With GGA-PBEsol, we obtain for ordered K<sub>0.5</sub>Na<sub>0.5</sub>ZnSb in P-3m1, No. 164 a cell volume per atom of 27 Å3/atom.
Calculations on ordered Cs<sub>0.5</sub>Rb<sub>0.5</sub>HBr<sub>2</sub> in I422, No. 97 with r²SCAN (remark: doubtful) yield a reciprocal of the direction-averaged inverse hole effective mass of 1.228 mₑ.
With r²SCAN, we obtain for MoZr<sub>2</sub>HfN<sub>4</sub> in Pmmm, No. 47 a density of states within about 0.2 eV of the Fermi energy of 0.345 states/eV per atom.
Calculations on RhPSe in P213 (at 10 GPa) with HSE12s yield a softest optical mode frequency at q = 0 (negative if unstable) of 156.8 cm⁻¹.
With HSE, we obtain for PtCaGeSi<sub>2</sub> in I4mm, No. 107 (in the CaNiGeSi<sub>2</sub> lattice) a density of states within about 0.2 eV of the Fermi energy of 0.202 states/eV per atom.
Calculations on HfK<sub>2</sub>F<sub>4</sub>BrCl in Cm, No. 8 with vdW-DF3-opt1 yield a ΔH<sub>f</sub> of -3.1 eV atom⁻¹.
Calculations on BaCa3CdTe5 in Cm (on the lattice of BaSrCa3Te5) with r²SCAN yield a calculated smallest valence-to-conduction band gap at the same k-point of 1.791 eV.
With AM05, we obtain for Nb3Ru in Fm-3m (at 5 GPa) a density of states within about 0.2 eV of the Fermi energy of 0.529 states/eV per atom and a Fermi velocity averaged over the Fermi surface of 5.679 10⁵ m/s.
Calculations on Ca6STeSe4 in C2/m with AM05 (remark: doubtful) yield a CBM effective mass of 0.39 mₑ.
Calculations on ordered Sc<sub>0.25</sub>Al<sub>0.75</sub>N in Amm2, No. 38 (-1.6% strain applied along the [010] axis) with SOGGA yield a cell volume per atom of 11 Å3/atom.
With LDA, we obtain for AlInO<sub>3</sub> in R-3, No. 148 a CBM effective mass of 0.29 mₑ.
Calculations on EuGe2-type barium silicide with r²SCAN yield a density of states within about 0.4 eV of the Fermi energy of 0.294 states/eV per atom, a G<sub>VRH</sub> of 42.31 GPa, an E<sub>VRH</sub> of 101.0 GPa, a C<sub>11</sub> of 123.8 GPa, a C<sub>12</sub> of 32.16 GPa and a C<sub>13</sub> of 26.40 GPa.
Calculations on InGaNAs in Pm with r²SCAN yield a cell volume per atom of 19 Å3/atom.
With r2SCAN+rVV10, we obtain for FeSbO4 in Cmmm a largest local spin magnetic moment μ<sub>spin</sub> of 4.101 μ_B.
With HSE, we obtain for RbTlS in R3m a cell volume per atom of 35 Å3/atom.
Calculations on Be<sub>4</sub>Se<sub>3</sub>O in P-43m, No. 215 with LDA yield a static dielectric constant κ of 9.
With SevenNet-0 (machine-learned potential), we obtain for Ga4PAs2Sb in I-4 (-1% uniaxial strain along [110]) a softest optical mode frequency at q = 0 (negative if unstable) of 74.46 cm⁻¹.
With PET-MAD-S 1.6+D3(BJ) (machine-learned potential), we obtain for HfS2Cl2 in P-1 an incompressibility of 25 GPa.
Calculations on YCuPb5 in P4/mmm with vdW-DF-C09 yield a cell volume per atom of 27 Å3/atom.
With r²SCAN, we obtain for Zn<sub>2</sub>Pt<sub>3</sub>Nb in P4/mmm, No. 123 a calculated band gap of 0.0 eV.
Calculations on InGd<sub>3</sub>O in P-4m2, No. 115 with GGA-PBEsol (remark: doubtful) yield a density of states within about 0.4 eV of the Fermi energy of 1.347 states/eV per atom.
With MACE-MPA-0 (machine-learned potential), we obtain for Ag<sub>2</sub>MgBa in R-3m, No. 166 a softest optical mode frequency at q = 0 (negative if unstable) of 57.38 cm⁻¹.
Calculations on BaYAgSe3 in Cmcm with r²SCAN (remark: without LO-TO splitting) yield a highest-frequency Γ mode without LO–TO splitting of 192 cm⁻¹.
With HSE, we obtain for Lu2SiSe in P4/mmm a density of states within about 0.2 eV of the Fermi energy of 0.146 states/eV per atom.